Y4Zn (space group C2/m)
functional: r2SCAN
resistivity–mean free path product along the worst axis: 70.0 ×10⁻¹⁶ Ω m²

Ag4InGa (space group C2/m)
functional: r2SCAN
resistivity–mean free path product along the worst axis: 12.1 ×10⁻¹⁶ Ω m²

ordered Ba0.5Sr0.5Hg2 (space group P6/mmm)
functional: r2SCAN
resistivity–mean free path product along the worst axis: 22.1 ×10⁻¹⁶ Ω m²

Sr6Ga2Bi (space group Immm)
functional: r2SCAN
resistivity–mean free path product along the worst axis: 97.0 ×10⁻¹⁶ Ω m²
transport spin polarization: 20 %

CaPdZn2Ge (space group Imm2)
functional: r2SCAN
resistivity–mean free path product along the worst axis: 12.3 ×10⁻¹⁶ Ω m²

ScZr2Al (space group P4/mmm)
functional: r2SCAN
resistivity–mean free path product along the worst axis: 14.4 ×10⁻¹⁶ Ω m²

CaLaY (space group I4mm)
functional: r2SCAN
resistivity–mean free path product along the worst axis: 32.7 ×10⁻¹⁶ Ω m²

V4Zn (space group I4/mmm)
functional: r2SCAN
resistivity–mean free path product along the worst axis: 26.2 ×10⁻¹⁶ Ω m²

NbNi2Pt8 (space group C2/m)
functional: r2SCAN
resistivity–mean free path product along the worst axis: 17.1 ×10⁻¹⁶ Ω m²
transport spin polarization: 7 %

Pd6Si2B (space group P-62m)
functional: r2SCAN
resistivity–mean free path product along the worst axis: 13.8 ×10⁻¹⁶ Ω m²

SrLa2Co3O9 (space group C2/c)
functional: r2SCAN+U
resistivity–mean free path product along the worst axis: 483 ×10⁻¹⁶ Ω m²
transport spin polarization: 100 %

ordered Sr0.8Ca0.2Mg (space group P4/mmm)
functional: r2SCAN
resistivity–mean free path product along the worst axis: 15.3 ×10⁻¹⁶ Ω m²